Calculations on the (100) face of KAuO2 (potassium aurate) [Cmcm] (10.8 Å thin film) with HSE06 yield a γ_surf of 0.20 J/m².